DFT results

## HfSSe (Cm), sheet, 1 layer
PBE+D3(BJ) results
cleavage energy: 0.40 J/m²

## BiSbSeTe2 (R3m), sheet, 3 layers
PBE+D3(BJ) results
cleavage energy: 0.45 J/m²

## nickel titanium chloride (NiTiCl6) (R3), sheet, 2 layers
MACE-MPA-0+D3(BJ) (machine-learned potential) results
cleavage energy: 0.16 J/m²

## ε-InSe (P-6m2), sheet, 3 layers
PBE+D3(BJ) results
cleavage energy: 0.31 J/m²

## gallium sulfide (GaS) (P-6m2), sheet, 3 layers
PBE+D3(BJ) results
cleavage energy: 0.29 J/m²

## YOI (P4/nmm), sheet, 1 layer
PBE+D3(BJ) results
cleavage energy: 0.30 J/m²

## PbGeAs2 (Cm), sheet, 2 layers
PBE+D3(BJ) results
cleavage energy: 0.68 J/m²

## WSSe (R3m), sheet, 2 layers
PET-MAD-S 1.6+D3(BJ) (machine-learned potential) results
cleavage energy: 0.52 J/m²

## ordered In0.5Ga0.5Se (P3m1), sheet, 2 layers
r2SCAN+D3(BJ) results
cleavage energy: 0.26 J/m²

## calcium cadmium bromide (CaCdBr4) (C2/m), sheet, 1 layer
CHGNet 0.3.0+D3(BJ) (machine-learned potential) results
cleavage energy: 0.17 J/m²

## β-PbO (Pbcm), sheet, 1 layer
PBE+D3(BJ) results
cleavage energy: 0.39 J/m²

## Bi2YSbS6 (Cm), sheet, 2 layers
vdW-DF-C09 results
cleavage energy: 0.45 J/m²

## titanium tin sulfide (TiSnS4) (C2/m), sheet, 1 layer
DFT (LDA) results
cleavage energy: 0.33 J/m²

## 1T-SnS2, sheet, 2 layers
PET-OMat-S+D3(BJ) (machine-learned potential) results
cleavage energy: 0.32 J/m²

## tungsten sulfide (WS2) (P63/mmc), sheet, 3 layers
PBE+D3(BJ) results
cleavage energy: 0.58 J/m²

## Al2ZnP2I2 (Fmm2), sheet, 1 layer
PET-MAD-S 1.6+D3(BJ) (machine-learned potential) results
cleavage energy: 0.29 J/m²

## As2Se3 (C2/m), sheet, 4 layers
PBE+D3(BJ) results
cleavage energy: 0.52 J/m²

## Hg2GeO4 (Fddd), sheet, 2 layers
DFT (LDA) results
cleavage energy: 0.85 J/m²

## molybdenum tin sulfide (MoSn2S6) (R-3), sheet, 1 layer
rev-vdW-DF2 results
remark: doubtful: the cells may differ in a second way, such as a distortion that only some of them made, so their differences needn't come from the stated change
cleavage energy: 0.35 J/m²

## Hf2PS2Cl (Pm), sheet, 4 layers
PBE+D3(BJ) results
cleavage energy: 0.41 J/m²

## In6Se5S (Cm), sheet, 2 layers
PBE+D3(BJ) results
cleavage energy: 0.32 J/m²

## tantalum tin selenide (TaSnSe4) (P2/m), sheet, 2 layers
DFT (LDA) results
remark: doubtful: the cells may differ in a second way, such as a distortion that only some of them made, so their differences needn't come from the stated change
cleavage energy: 0.35 J/m²

## Fe2AsCl (P4mm), sheet, 2 layers
rev-vdW-DF2 results
cleavage energy: 0.37 J/m²

## ordered InTe0.5Se0.5 (R3m), sheet, 1 layer
PBE+D3(BJ) results
cleavage energy: 0.31 J/m²